Relaxed structures from a DFT study of these cases:
- the sublimation Cr2(C11H19N2)4(s) → Cr2(C11H19N2)4(g) (C11H19N2 has SMILES CC(C)(C)c1cc(C(C)(C)C)[n-]n1); molecular crystal
- the sublimation 1/2 Cr2(C11H19N2)4(s) → CrC22H38N4(g) (C11H19N2 has SMILES CC(C)(C)c1cc(C(C)(C)C)[n-]n1); molecular crystal
- solid Cr2(C11H19N2)4 (C11H19N2 has SMILES CC(C)(C)c1cc(C(C)(C)C)[n-]n1); molecular crystal
- gaseous Cr2(C11H19N2)4 (C11H19N2 has SMILES CC(C)(C)c1cc(C(C)(C)C)[n-]n1)
- gaseous CrC22H38N4, the monomer of Cr2(C11H19N2)4 (C11H19N2 has SMILES CC(C)(C)c1cc(C(C)(C)C)[n-]n1)

They can include metastable forms, forms that only their symmetry keeps from distorting, and reference structures, such as a clean host or a free molecule. Many lattices were held, and may come from another functional.

The crystal (Cr2(C11H19N2)4), relaxed in rev-vdW-DF2 with the lattice free:
{"group": "P2/c", "cell": {"a": 21.86, "b": 11.489, "c": 19.829, "beta": 107.44}, "sites": [["C", "4g", 0.0011, 0.0189, 0.8747], ["C", "4g", 0.0443, 0.3299, 0.066], ["C", "4g", 0.0628, 0.0663, 0.9049], ["C", "4g", 0.0641, 0.0742, 0.6385], ["C", "4g", 0.0643, 0.153, 0.576], ["C", "4g", 0.078, 0.1474, 0.7069], ["C", "4g", 0.0892, 0.4287, 0.8847], ["C", "4g", 0.0917, 0.47, 0.5847], ["C", "4g", 0.1001, 0.4033, 0.1114], ["C", "4g", 0.102, 0.4031, 0.1882], ["C", "4g", 0.1065, 0.0196, 0.3981], ["C", "4g", 0.1159, 0.0199, 0.1478], ["C", "4g", 0.1235, 0.4414, 0.3038], ["C", "4g", 0.1427, 0.467, 0.2441], ["C", "4g", 0.145, 0.4961, 0.3763], ["C", "4g", 0.1635, 0.4026, 0.4344], ["C", "4g", 0.1638, 0.3544, 0.1048], ["C", "4g", 0.1789, 0.0208, 0.423], ["C", "4g", 0.2019, 0.0775, 0.4969], ["C", "4g", 0.2031, 0.4251, 0.8828], ["C", "4g", 0.204, 0.0914, 0.3709], ["C", "4g", 0.2048, 0.1041, 0.9276], ["C", "4g", 0.2582, 0.2733, 0.7053], ["C", "4g", 0.2914, 0.079, 0.7636], ["C", "4g", 0.3149, 0.2012, 0.7517], ["C", "4g", 0.3296, 0.3985, 0.2601], ["C", "4g", 0.3418, 0.2611, 0.8237], ["C", "4g", 0.3491, 0.4921, 0.5645], ["C", "4g", 0.3579, 0.2324, 0.3449], ["C", "4g", 0.3634, 0.3039, 0.0253], ["C", "4g", 0.3643, 0.1209, 0.6555], ["C", "4g", 0.3648, 0.1918, 0.7133], ["C", "4g", 0.3816, 0.3085, 0.2941], ["C", "4g", 0.3939, 0.4253, 0.0403], ["C", "4g", 0.3944, 0.2314, 0.2359], ["C", "4g", 0.3961, 0.0272, 0.5283], ["C", "4g", 0.4047, 0.4736, 0.9721], ["C", "4g", 0.4188, 0.1517, 0.6362], ["C", "4g", 0.4433, 0.3691, 0.3338], ["C", "4g", 0.4474, 0.0966, 0.5835], ["C", "4g", 0.4582, 0.4172, 0.0963], ["C", "4g", 0.4753, 0.19, 0.5458], ["C", "4g", 0.4972, 0.3255, 0.3862], ["C", "4g", 0.4986, 0.0142, 0.875], ["Cr", "4g", 0.0194, 0.2461, 0.3157], ["Cr", "4g", 0.4808, 0.3593, 0.8001], ["H", "4g", 0.0024, 0.3626, 0.4311], ["H", "4g", 0.0287, 0.2232, 0.569], ["H", "4g", 0.0419, 0.2168, 0.7012], ["H", "4g", 0.0431, 0.3351, 0.0102], ["H", "4g", 0.0463, 0.4823, 0.88], ["H", "4g", 0.048, 0.4315, 0.5922], ["H", "4g", 0.0488, 0.2377, 0.0817], ["H", "4g", 0.0535, 0.103, 0.5262], ["H", "4g", 0.0742, 0.1522, 0.9283], ["H", "4g", 0.076, 0.3611, 0.8433], ["H", "4g", 0.0771, 0.0925, 0.7522], ["H", "4g", 0.0876, 0.4663, 0.528], ["H", "4g", 0.1031, 0.3851, 0.9367], ["H", "4g", 0.1078, 0.071, 0.0988], ["H", "4g", 0.1118, 0.194, 0.5854], ["H", "4g", 0.1163, 0.0802, 0.1911], ["H", "4g", 0.1233, 0.3428, 0.4316], ["H", "4g", 0.1256, 0.1888, 0.7187], ["H", "4g", 0.1327, 0.4155, 0.6136], ["H", "4g", 0.1629, 0.3519, 0.0488], ["H", "4g", 0.1634, 0.0213, 0.6598], ["H", "4g", 0.1724, 0.2654, 0.1262], ["H", "4g", 0.1781, 0.4432, 0.4872], ["H", "4g", 0.1807, 0.4742, 0.7412], ["H", "4g", 0.1822, 0.166, 0.4959], ["H", "4g", 0.1863, 0.0258, 0.5356], ["H", "4g", 0.1866, 0.1818, 0.3664], ["H", "4g", 0.1877, 0.1483, 0.876], ["H", "4g", 0.1881, 0.0528, 0.3176], ["H", "4g", 0.1897, 0.1562, 0.9666], ["H", "4g", 0.1914, 0.3551, 0.843], ["H", "4g", 0.2041, 0.3501, 0.4292], ["H", "4g", 0.2046, 0.4093, 0.1336], ["H", "4g", 0.2184, 0.3842, 0.9355], ["H", "4g", 0.2204, 0.282, 0.7315], ["H", "4g", 0.237, 0.2312, 0.6535], ["H", "4g", 0.2439, 0.4751, 0.8759], ["H", "4g", 0.2534, 0.0854, 0.7893], ["H", "4g", 0.2546, 0.0835, 0.5151], ["H", "4g", 0.2569, 0.0928, 0.3888], ["H", "4g", 0.2577, 0.1032, 0.9442], ["H", "4g", 0.2718, 0.0315, 0.7135], ["H", "4g", 0.2742, 0.3612, 0.6958], ["H", "4g", 0.2852, 0.3536, 0.2304], ["H", "4g", 0.3031, 0.4831, 0.5223], ["H", "4g", 0.3041, 0.268, 0.8501], ["H", "4g", 0.3127, 0.189, 0.3157], ["H", "4g", 0.3167, 0.3092, 0.9841], ["H", "4g", 0.3187, 0.4533, 0.3006], ["H", "4g", 0.3289, 0.0551, 0.6309], ["H", "4g", 0.331, 0.0269, 0.7978], ["H", "4g", 0.3391, 0.474, 0.1121], ["H", "4g", 0.3449, 0.4561, 0.2237], ["H", "4g", 0.3487, 0.2854, 0.3873], ["H", "4g", 0.3497, 0.1884, 0.2047], ["H", "4g", 0.3556, 0.2658, 0.0731], ["H", "4g", 0.3572, 0.0848, 0.4979], ["H", "4g", 0.3586, 0.4811, 0.9299], ["H", "4g", 0.359, 0.3498, 0.8185], ["H", "4g", 0.3704, 0.4049, 0.577], ["H", "4g", 0.3751, 0.0414, 0.0532], ["H", "4g", 0.3816, 0.2104, 0.8587], ["H", "4g", 0.3929, 0.1644, 0.3697], ["H", "4g", 0.3938, 0.2439, 0.0061], ["H", "4g", 0.4132, 0.284, 0.2], ["H", "4g", 0.4172, 0.0153, 0.9906], ["H", "4g", 0.4271, 0.4397, 0.4812], ["H", "4g", 0.4299, 0.1631, 0.2591], ["H", "4g", 0.4364, 0.4163, 0.9532], ["H", "4g", 0.4377, 0.2493, 0.5148], ["H", "4g", 0.4622, 0.062, 0.8336], ["H", "4g", 0.4747, 0.0266, 0.4108], ["H", "4g", 0.4819, 0.0554, 0.1509], ["H", "4g", 0.488, 0.2433, 0.9165], ["H", "4g", 0.4969, 0.2384, 0.0917], ["H", "4g", 0.4984, 0.1488, 0.5095], ["N", "4g", 0.0083, 0.0891, 0.3521], ["N", "4g", 0.0609, 0.3421, 0.2138], ["N", "4g", 0.0725, 0.1127, 0.3661], ["N", "4g", 0.0743, 0.3645, 0.2848], ["N", "4g", 0.4172, 0.2608, 0.7277], ["N", "4g", 0.4499, 0.237, 0.6801], ["N", "4g", 0.4554, 0.4805, 0.3211], ["N", "4g", 0.4845, 0.4905, 0.6362]]}

A free molecule (44 C, 2 Cr, 76 H and 8 N atoms), relaxed in rev-vdW-DF2:
130
pbc="F F F"
H -3.108 -1.103 4.167
H 2.878 1.32 4.268
H 0.338 -3.911 -3.71
H -0.13 3.715 -3.918
H -0.255 1.805 3.534
H -1.118 2.88 4.678
H -1.082 1.114 4.951
H -4.596 1.717 3.723
H -3.622 1.069 5.069
H -3.678 2.824 4.782
H -2.479 3.855 2.805
H -1.654 2.814 1.611
H -3.433 2.81 1.716
H -1.68 -5.002 1.104
H -1.581 -3.49 0.157
H -0.515 -3.728 1.559
H -1.469 -3.682 3.938
H -3.226 -3.499 4.187
H -2.585 -4.989 3.458
H -4.129 -3.166 0.544
H -4.157 -4.689 1.48
H -4.776 -3.177 2.204
H 0.06 -1.621 3.63
H 0.858 -2.635 4.873
H 0.809 -0.858 5.053
H 4.384 -1.518 4.05
H 3.339 -0.803 5.306
H 3.409 -2.57 5.114
H 2.317 -3.703 3.13
H 1.56 -2.725 1.84
H 3.331 -2.713 2.042
H 1.624 5.054 0.936
H 1.575 3.496 0.063
H 0.434 3.804 1.391
H 2.4 5.164 3.333
H 1.258 3.881 3.818
H 2.998 3.714 4.172
H 4.098 3.196 0.605
H 4.077 4.764 1.461
H 4.653 3.292 2.295
H -2.152 -0.136 -3.665
H -3.311 -0.978 -4.741
H -1.553 -1.073 -5.052
H -4.335 -2.227 -2.803
H -3.252 -1.407 -1.649
H -3.315 -3.184 -1.691
H -2.33 -4.478 -3.657
H -1.652 -3.595 -5.053
H -3.401 -3.541 -4.732
H -3.2 1.78 -0.585
H -3.549 1.03 -2.174
H -4.542 2.383 -1.583
H -2.222 4.151 -0.485
H -1.954 5.068 -1.989
H -3.62 4.719 -1.443
H -2.485 4.012 -4.252
H -3.096 2.341 -4.337
H -4.136 3.645 -3.697
H 3.225 -1.803 -0.318
H 3.661 -1.135 -1.922
H 4.618 -2.454 -1.209
H 2.24 -4.167 -0.15
H 2.053 -5.161 -1.617
H 3.687 -4.782 -1
H 2.707 -4.222 -3.899
H 3.324 -2.556 -4.036
H 4.326 -3.824 -3.275
H 2.349 -0.049 -3.545
H 3.566 0.738 -4.598
H 1.827 0.815 -5.008
H 4.484 2.086 -2.674
H 3.339 1.326 -1.539
H 3.406 3.098 -1.67
H 2.531 4.288 -3.749
H 3.659 3.299 -4.715
H 1.929 3.333 -5.133
C -2.721 -0.874 3.178
C 2.545 1.039 3.272
C 0.264 -3.097 -2.996
C -0.096 2.939 -3.16
C -2.41 0.402 2.668
C -2.413 -1.792 2.157
C 2.261 -0.261 2.812
C 2.295 1.904 2.19
C -0.873 -2.324 -2.715
C -1.165 2.484 -2.37
C 1.289 -2.6 -2.172
C 1.023 2.183 -2.779
N -1.957 0.246 1.41
N -1.959 -1.092 1.101
N 1.877 -0.17 1.525
N 1.898 1.15 1.148
N -0.543 -1.423 -1.764
N -0.699 1.506 -1.561
N 0.78 -1.583 -1.441
N 0.64 1.331 -1.802
C -1.144 1.897 4.178
C -3.657 1.841 4.284
C -2.505 2.873 2.306
C -1.529 -3.912 1.172
C -2.458 -3.896 3.505
C -3.999 -3.599 1.547
C 0.913 -1.679 4.325
C 3.416 -1.614 4.566
C 2.372 -2.747 2.583
C 1.469 3.969 1.051
C 2.269 4.074 3.429
C 3.914 3.68 1.576
C -2.32 -1.046 -4.262
C -3.346 -2.279 -2.318
C -2.409 -3.556 -4.254
C -3.516 1.983 -1.621
C -2.596 4.314 -1.507
C -3.103 3.263 -3.735
C 3.596 -2.058 -1.324
C 2.668 -4.382 -1.141
C 3.297 -3.446 -3.388
C 2.55 0.83 -4.177
C 3.471 2.162 -2.246
C 2.642 3.337 -4.294
C -2.439 1.749 3.351
C -2.59 -3.293 2.098
C 2.251 -1.572 3.564
C 2.477 3.399 2.064
C -2.232 -2.309 -3.377
C -2.587 2.995 -2.31
C 2.705 -3.106 -2.009
C 2.415 2.136 -3.365
Cr -1.18 -0.075 -0.404
Cr 1.2 0.056 -0.343

A free molecule (44 C, 2 Cr, 76 H and 8 N atoms), relaxed in rev-vdW-DF2:
130
pbc="F F F"
H -2.949 -1.116 4.192
H 2.782 1.39 4.224
H 0.011 -3.973 -3.674
H 0.14 3.726 -3.922
H -4.673 -3.147 2.494
H -4.293 -3.075 0.755
H -4.175 -4.629 1.629
H -1.124 -3.705 3.657
H -2.812 -3.527 4.202
H -2.314 -4.993 3.325
H -1.788 -4.92 0.866
H -1.858 -3.385 -0.044
H -0.57 -3.646 1.148
H -1.186 2.747 4.991
H -1.301 0.976 5.191
H -0.222 1.658 3.947
H -1.237 2.805 1.871
H -3.006 2.936 1.709
H -2.158 3.872 2.971
H -3.836 1.105 4.907
H -3.722 2.871 4.704
H -4.535 1.878 3.461
H 0.063 -1.397 4.052
H 0.983 -2.416 5.203
H 1.093 -0.635 5.291
H 4.391 -1.643 3.752
H 3.637 -0.779 5.116
H 3.529 -2.555 5.024
H 2.033 -3.668 3.299
H 1.158 -2.676 2.097
H 2.932 -2.814 2.014
H 0.529 3.714 0.93
H 1.759 4.968 0.615
H 1.863 3.378 -0.19
H 2.648 3.796 4.072
H 2.187 5.202 3.083
H 0.983 3.937 3.45
H 4.263 3.123 0.723
H 4.113 4.731 1.489
H 4.575 3.309 2.468
H -2.128 0.016 -3.71
H -3.353 -0.74 -4.777
H -1.609 -1 -5.074
H -3.339 -1.099 -1.676
H -3.574 -2.863 -1.676
H -4.492 -1.837 -2.816
H -1.949 -3.505 -5.025
H -3.686 -3.281 -4.71
H -2.707 -4.29 -3.612
H -3.076 1.958 -0.626
H -3.488 1.347 -2.258
H -4.354 2.745 -1.578
H -1.882 4.209 -0.373
H -1.518 5.195 -1.812
H -3.213 4.974 -1.29
H -3.827 4.099 -3.606
H -2.148 4.351 -4.14
H -2.908 2.751 -4.335
H 3.096 -1.991 -0.375
H 3.573 -1.486 -2.026
H 4.41 -2.836 -1.222
H 1.89 -4.222 -0.024
H 1.582 -5.3 -1.409
H 3.255 -5.043 -0.835
H 2.305 -4.608 -3.76
H 3.075 -3.023 -4.029
H 3.961 -4.32 -3.178
H 2.273 -0.254 -3.614
H 3.541 0.432 -4.678
H 1.81 0.671 -5.06
H 4.602 1.656 -2.749
H 3.404 0.992 -1.61
H 3.642 2.752 -1.715
H 2.854 4.05 -3.773
H 3.874 2.972 -4.763
H 2.151 3.173 -5.161
C -2.605 -0.861 3.193
C 2.478 1.07 3.231
C 0.008 -3.143 -2.975
C 0.114 2.943 -3.171
C -2.348 -1.75 2.134
C -2.315 0.429 2.705
C 2.205 -0.25 2.817
C 2.264 1.888 2.107
C -1.054 -2.264 -2.715
C -0.982 2.579 -2.369
C 1.072 -2.726 -2.156
C 1.164 2.084 -2.813
N -1.943 -1.02 1.079
N -1.92 0.31 1.424
N 1.862 -0.214 1.516
N 1.9 1.09 1.087
N -0.644 -1.378 -1.781
N -0.597 1.553 -1.577
N 0.657 -1.651 -1.448
N 0.716 1.26 -1.84
C -4.009 -3.542 1.71
C -2.173 -3.902 3.388
C -1.635 -3.831 0.937
C -1.193 1.786 4.451
C -2.177 2.909 2.434
C -3.691 1.909 4.168
C 1.014 -1.491 4.602
C 3.52 -1.629 4.426
C 2.075 -2.742 2.702
C 1.601 3.886 0.75
C 2.042 4.117 3.211
C 3.942 3.651 1.634
C -2.375 -0.888 -4.29
C -3.515 -1.974 -2.324
C -2.7 -3.378 -4.23
C -3.369 2.255 -1.647
C -2.233 4.477 -1.382
C -2.833 3.627 -3.673
C 3.429 -2.353 -1.362
C 2.28 -4.554 -0.999
C 2.972 -3.855 -3.314
C 2.544 0.61 -4.241
C 3.607 1.824 -2.306
C 2.87 3.099 -4.33
C -2.53 -3.248 2.043
C -2.349 1.755 3.43
C 2.209 -1.525 3.627
C 2.451 3.378 1.926
C -2.406 -2.135 -3.379
C -2.348 3.219 -2.271
C 2.432 -3.357 -1.962
C 2.541 1.914 -3.413
Cr -1.176 0.004 -0.416
Cr 1.192 -0.029 -0.368

A free molecule (22 C, 1 Cr, 38 H and 4 N atoms, net moment 4 μB), relaxed in rev-vdW-DF2:
65
pbc="F F F"
H 1.604 2.517 -4.091
H -1.662 -2.523 4.06
H 1.41 -2.042 -2.892
H 2.525 -2.328 -4.258
H 1.029 -1.382 -4.503
H 4.446 -1.357 -2.902
H 3.339 -1.069 -1.531
H 4.309 0.274 -2.186
H 3.78 1.217 -4.513
H 3.907 -0.426 -5.19
H 2.432 0.534 -5.464
H -2.186 2.785 -1.273
H -2.217 2.93 -3.049
H -2.488 4.373 -2.032
H -0.257 3.794 0.063
H 1.061 4.651 -0.776
H -0.568 5.379 -0.698
H 1.011 4.888 -3.329
H -0.337 4.182 -4.262
H -0.62 5.595 -3.215
H -1.252 2.028 3.053
H -2.436 2.305 4.361
H -1.011 1.266 4.645
H -3.881 -1.179 4.344
H -2.57 -0.61 5.415
H -3.977 0.434 5.096
H -4.314 1.513 2.839
H -3.141 1.234 1.523
H -4.219 -0.085 2.046
H 2.435 -4.462 2.12
H 2.214 -2.844 1.396
H 2.156 -3.04 3.166
H 0.186 -4.263 4.254
H -1.138 -4.9 3.241
H 0.474 -5.657 3.184
H 0.326 -3.767 -0.059
H 0.551 -5.378 0.677
H -1.057 -4.601 0.695
N 1.02 0.396 -1.666
C 1.271 1.978 -3.21
C -1.29 -1.98 3.198
C 1.665 0.686 -2.811
C 0.359 2.431 -2.237
C -1.641 -0.673 2.807
C -0.362 -2.441 2.244
N 0.225 1.459 -1.316
N -0.956 -0.382 1.686
N -0.176 -1.459 1.343
Cr 0.04 0.001 0.014
C 1.847 -1.592 -3.796
C 3.746 -0.633 -2.456
C 3.215 0.296 -4.728
C -1.915 3.436 -2.118
C -0.017 4.43 -0.802
C -0.064 4.648 -3.303
C -1.77 1.557 3.902
C -3.291 -0.298 4.643
C -3.626 0.774 2.397
C 1.885 -3.51 2.208
C -0.056 -4.696 3.271
C 0.025 -4.415 0.778
C 2.615 -0.301 -3.449
C -0.402 3.731 -2.121
C -2.579 0.33 3.437
C 0.366 -3.76 2.131

A free molecule (22 C, 1 Cr, 38 H and 4 N atoms, net moment 4 μB), relaxed in rev-vdW-DF2:
65
pbc="F F F"
H -0.411 -3.366 -3.76
H 0.411 3.366 3.76
H -3.044 -0.382 -3.714
H -3.244 -0.026 -1.979
H -4.56 -0.829 -2.881
H -4.579 -2.723 -1.183
H -3.263 -1.929 -0.274
H -3.076 -3.617 -0.815
H -2.81 -4.138 -3.31
H -4.302 -3.224 -3.645
H -2.797 -2.808 -4.502
H 2.978 -0.399 -2.326
H 2.547 -0.717 -4.026
H 4.081 -1.347 -3.363
H 2.959 -2.302 -0.621
H 2.514 -3.952 -1.126
H 4.063 -3.241 -1.665
H 1.913 -4.421 -3.574
H 1.926 -3.091 -4.765
H 3.457 -3.69 -4.078
H -2.547 0.717 4.026
H -4.081 1.347 3.363
H -2.978 0.399 2.326
H -2.514 3.952 1.126
H -2.959 2.302 0.621
H -4.063 3.241 1.665
H -3.457 3.69 4.078
H -1.926 3.091 4.765
H -1.913 4.421 3.574
H 4.579 2.723 1.183
H 3.263 1.929 0.274
H 3.076 3.617 0.815
H 4.302 3.224 3.645
H 2.81 4.138 3.31
H 2.797 2.808 4.502
H 3.244 0.026 1.979
H 4.56 0.829 2.881
H 3.044 0.382 3.714
N -0.836 -1.196 -1.344
C -0.323 -2.645 -2.954
C 0.323 2.645 2.954
C -1.377 -2.015 -2.264
C 0.868 -2.15 -2.389
C -0.868 2.15 2.389
C 1.377 2.015 2.264
N 0.533 -1.279 -1.421
N -0.533 1.279 1.421
N 0.836 1.196 1.344
Cr 0 0 0
C -3.466 -0.759 -2.77
C -3.485 -2.632 -1.091
C -3.21 -3.137 -3.535
C 3.022 -1.148 -3.131
C 3.004 -3.021 -1.453
C 2.402 -3.473 -3.848
C -3.022 1.148 3.131
C -3.004 3.021 1.453
C -2.402 3.473 3.848
C 3.485 2.632 1.091
C 3.21 3.137 3.535
C 3.466 0.759 2.77
C -2.876 -2.139 -2.419
C 2.315 -2.45 -2.708
C -2.315 2.45 2.708
C 2.876 2.139 2.419
